r2SCAN-D4//ωB97X-D3(BJ) predicts that the gas-phase dissociative electron attachment e⁻ + Sb(SiMe3) → Sb⁻ + SiMe3 (remark: not checked against measurements) has a 0 K thermochemical threshold energy of 1.18 eV.
binary-encounter-Bethe (BEB) theory on Hartree-Fock orbitals with an ωB97M-V threshold gives gaseous CH3 (name: methyl radical) (remark: not checked against measurements) a position of the maximum in the electron ionisation cross-section of 72 eV.
LC-ωPBE-D3(BJ)/SMD//B3LYP-D4 gives the aqueous wet-etch step in which HF breaks the Ge-H bond of Ge(GeH3)F2-H (a cluster model for germanium) (3 additional explicit water molecules, 1 M etchant, associative mechanism) (remark: this method missed its lab check; the change with temperature is unreliable; ωB97M-V's barriers for Ge and SiGe are far above those from measured etch rates) a log10 k (Eyring, per bond, k in s⁻¹, 80 °C, 1 M etchant) of -6.9.
rev-vdW-DF2 predicts that the band of the Si-H stretch of SiH bonded to Ge and two Si (one mode per cell) at the reacting site after the step Si2H6(g) → Si2H5* + H* (at two bonded surface atoms (bare Ge and bare Ge)) on otherwise hydrogen-covered silicon (110) face (slab model with a cell area of 1.3 nm²) (remark: not checked against measurements; the product may have lower forms) has an IR intensity per cell with the field normal to the surface of 3.9 km/mol.
harmonic transition-state theory on RPBE//rev-vdW-DF2 gives the reaction of Al(N(CH3)2)2* with TiI4* to form Al(N(CH3)2)2I* and TiI3* on Al-terminated Al3Ti(110) (remark: the saddle is only one stage's, and another may be higher; DFT didn't follow the whole path) a log10 k_fwd (s⁻¹ per site, unit coverages) at 200 °C of 7.0, a log10 k_fwd (s⁻¹ per site, unit coverages) at 300 °C of 7.9, a log10 k_fwd (s⁻¹ per site, unit coverages) at 400 °C of 8.5 and a log10(k_rev/s⁻¹) at 300 °C, per site at unit coverages of 7.0.
r2SCAN+rVV10 gives the etch step *MoOCl + *Cl → MoOCl2(g) (the Mo is an adatom, and takes Cl from the terrace) on Mo(110) with 5.4 Cl per nm² on its terrace (1.12 nm² cell) (remark: not checked against measurements) an energy change of the surface reaction up to the adsorbed products, without desorption of 0.23 eV.
RPBE predicts that an Au substitutional in nickel (remark: this method missed its lab check) has a relaxation volume ΔV_rel of 7.9 Å^3, a strain derivative of the formation energy under tensile biaxial strain in the (111) plane of -125 meV/% and a strain derivative of the defect formation energy under uniaxial tension along [100] of -25 meV/%.
PBEsol ΔSCF on r2SCAN geometries predicts that a pair made of a P-on-Si substitution and a Hf-on-Si substitution in quartz (silicon dioxide) in P3221, No. 154 (charge +1, atom: O with 1 P at 1.51 Å and 1 Hf at 2.00 Å, 1.5 Å from the defect) (remark: such values missed their lab check) has an O 1s core-level shift (CLS) referenced to the ideal bulk crystal of 1.61 eV.
B2GP-PLYP-D3(BJ)//ωB97X-D3(BJ) gives the gas-phase dissociative ionization e⁻ + MgClBr → MgBr + Cl⁺ + 2 e⁻ (remark: not checked against measurements) a 0 K thermochemical threshold energy of 17.51 eV.
ωB97M-V//ωB97X-D3(BJ) predicts that the reaction SnBrI2(g) + e⁻ → SnBrI(g) + I⁻(g) (remark: not checked against measurements) has a 0 K thermochemical threshold energy of -2.04 eV.
r2SCAN+rVV10 predicts that one Kr atom in non-crystalline SiOCN with 11 atom % H (represented by Si40O40N18C10H14) (most stable site in a single supercell, center 2.85 Å from the nearest unperturbed host atom, shortest guest–host distance d(Kr–H) = 2.85 Å) (remark: not checked against measurements; the glass is a bond-switching model) has a solution energy (relative to the free gas, negative if bound) of -0.28 eV and a zero-point energy correction to the solution energy of 0.01 eV.
r2SCAN with semicore states gives an In atom (bonded to 6 O at 2.08 to 2.33 Å) in amorphous oxide of In and Ga in the atomic ratio 2:1 (non-defective cell, melt-quench realization 1) (remark: such values missed their lab check, which had only other elements; a learned potential made the glass) a quadrupole coupling constant C_Q of ¹¹⁵In of 106 MHz.
HSE06 on r2SCAN geometries gives an O atom (bonded to 3 In and 1 Zn; 3.45 Å from the defect) at an O vacancy (charge +2; the missing O was bonded to 3 In and 1 Ga; nearest metals In at 2.0 Å, In at 2.4 Å, In at 2.7 Å, Ga at 2.9 Å and In at 3.2 Å) in amorphous InGaZnO_x (In/Ga/Zn molar ratio 4/2/3) (remark: such values missed their lab check; a learned potential made the glass) a ¹⁷O NMR quadrupolar coupling parameter C_Q of -2.23 MHz.
HSE06 gives a pair made of a N-on-O substitution and an Al-on-Ga substitution in monoclinic IGZO in P2/m, No. 10 (ordered cation sublattice, most stable configuration taken separately for each charge state) (remark: the pair may not be bound; not checked against measurements) a lowest principal elastic dipole moment at charge -1 and EF = Ev (positive sign: defect expands the lattice) of -3.0 eV, a middle eigenvalue of the elastic dipole tensor, charge state -1, EF at the valence band maximum (positive for lattice expansion) of -2.0 eV and a P1 in the -1 charge state for EF = Ev (elastic dipole principal values ordered P1 ≥ P2 ≥ P3, positive for dilatation of the crystal) of 0.0 eV.
r2SCAN-D4//PBE0-D3(BJ) predicts that the gas-phase reaction BBr3(NH3) → BBr3 + NH3 (remark: this method missed its lab check) has an enthalpy of bond dissociation at 298 K of 106.9 kJ/mol.
ωB97M-V/C-PCM//B3LYP-D4 predicts that the wet-etch step in which aqueous OH⁻ cleaves the SiC or SiCO model cluster Si(OH)3-CH2Si(OH)3 at the Si-C bond (3 additional explicit water molecules, 1 M etchant, associative mechanism) (remark: this method missed its lab check) has a maximum Gibbs energy rise from the reactants or any minimum to a later transition state at 25 °C of 96.0 kJ/mol and a log10 k (Eyring, per bond, k in s⁻¹, 25 °C, 1 M etchant) of -4.0.
r2SCAN gives a Ga atom (bonded to 4 O; 2.38 Å from the defect) at interstitial H (charge -1; as H on metal; nearest metals Ga at 1.6 Å, Ga at 2.0 Å, Ga at 2.4 Å, In at 3.1 Å and Ga at 3.2 Å) in amorphous In-Ga oxide (In:Ga = 1:5) (remark: such values missed their lab check; a learned potential made the glass; usually not the lowest form at this charge; the sign means little, as η is near 1) a ⁷¹Ga NMR quadrupolar coupling parameter C_Q of 18.2 MHz and an asymmetry parameter η of the electric field gradient tensor of 0.96.
RPBE//r2SCAN+rVV10 predicts that the reaction 1/2 O2(g) → O(surface) on O-covered Ge(100) at 18.8 O atoms/nm², starting from the clean p(2×2) buckled-dimer surface (in-plane supercell area: 1.28 nm2) (remark: r2SCAN+rVV10 missed its lab check on metals; a rebuilt layer, which a real surface needn't reach) has a cumulative average reaction energy up to this coverage, starting from zero of -2.25 eV and a coverage-averaged reaction energy, 12.5 nm⁻² → this coverage of -2.12 eV.
r2SCAN+rVV10 predicts that H2O adsorbed on TiN(111), with a full layer of NH in the places of the next N (coverage 1.08 per nm², intact) (remark: an idealized termination) has a deformation energy of the substrate of 0.05 eV, a molecular deformation energy on adsorption of 0.00 eV, an interaction energy of adsorbate and substrate frozen in their adsorbed geometries of -0.38 eV, a non-local dispersion part of the adsorption energy of -0.10 eV, a change in zero-point energy upon adsorption of 0.06 eV and a highest harmonic ν̃ of the adsorbate of 3859 cm^-1.
r2SCAN+rVV10 predicts that Al-doped polar orthorhombic HfO2 (Pca2₁) with Al on 12.5% of cation sites and charge-compensating vacancies on 3.12% of O sites (film orientation (001), 0% biaxial strain, Hf28Al4O62 simulation cell, one quasi-random structure) (remark: not checked against measurements; a more distorted form of the stress-free polar phase is lower) has an a lattice parameter of 5.248 angstrom, a unit-cell edge b of 4.973 angstrom and a unit-cell parameter c of 5.027 angstrom.
r2SCAN+rVV10 predicts that 2H-WS2:Br (P63/mmc, [Br] = 3.7×10²⁰ cm⁻³, 1% of S sites) (layered bulk crystal, periodically repeated neutral dopants, lattice parameters fixed at the undoped r2SCAN+rVV10 values) (remark: not checked against measurements) has a mean normal strain (εxx + εyy + εzz)/3 on freeing the cell of 0.031 %, a c-axis strain εc for an unconstrained cell of 0.080 %, an in-plane lattice strain (⊥ c) on relaxing the cell of 0.006 %, a dopant-induced linear strain normalized to dopant density of 0.83 Å^3 and a theoretical strain-induced band-gap shift (dopant lattice strain only) of 0.004 eV.
HSE06 gives Cr-doped polar orthorhombic HfO2 (Pca2₁) with Cr on 6.25% of cation sites and charge-compensating vacancies on 1.56% of O sites (at zero stress, single quasirandom Hf30Cr2O63 supercell without domain walls, tensor axes: 1 long axis, 3 along P (P = 0 in fluorite)) (remark: not checked against measurements) a second-order elastic constant C44 of 93 GPa, a second-order elastic constant C55 of 74 GPa and a second-order elastic constant C66 of 125 GPa.
B2GP-PLYP-D3(BJ)//ωB97X-D3(BJ) gives the reaction ReO2Cl3(g) + e⁻ → ReO2Cl2(g) + Cl⁻(g) (remark: not checked against measurements) a 0 K thermochemical threshold energy of -1.35 eV.
rev-vdW-DF2 predicts that an ordered monolayer of the phosphonic acid C18H39O3P (R-PO(OH)2 → RPO3* + H2, R = octadecyl) on bare W(110) (remark: this kind of calculation missed its lab check) has a molecular areal density of lowest energy per molecule (candidates 3.54, 4.04 and 4.72) of 4.72 molecules/nm².